DFT results

Within LAK on r2SCAN geometries, an O atom (neighbours Ga at 1.85 Å (which has 3 O), Ga at 1.89 Å (4 O), In at 2.13 Å (6 O); 3.24 Å from the defect) at an O vacancy (charge +1; the missing O was bonded to 2 Ga and 1 Zn; nearest metals Ga at 2.3 Å, Zn at 2.7 Å, Ga at 3.2 Å, Ga at 3.3 Å and Zn at 3.5 Å) in amorphous InGaZnO4 (remark: a learned potential made the glass; this form is never the stable one in HSE06) is found to have an integrated s spin density within the atom's PAW sphere of 0.006 electrons and a p spin population ρ_p inside the atom's PAW sphere of 0.056 electrons.